InGaZnO₄ quenched into the amorphous state at 3 K ps⁻¹, O atom (neighbours Ga at 1.85 Å (which has 4 O), Ga at 1.96 Å (4 O), In at 2.17 Å (6 O); 2.79 Å from the defect) at an O vacancy (charge +1; the missing O was bonded to 1 Ga and 2 Zn; nearest metals Ga at 1.5 Å, Zn at 2.0 Å, Zn at 2.0 Å, Ga at 2.9 Å and Ga at 3.0 Å) by HSE06 on r2SCAN geometries (remark: not checked against measurements; a learned potential made the glass; this form is never the stable one in HSE06) -> isotropic ¹⁷O hyperfine coupling -35.2 MHz, principal ¹⁷O hyperfine value (smallest in size) -25.3 MHz, principal ¹⁷O hyperfine value (middle in size) -25.4 MHz, principal ¹⁷O hyperfine value (largest in size) -55.0 MHz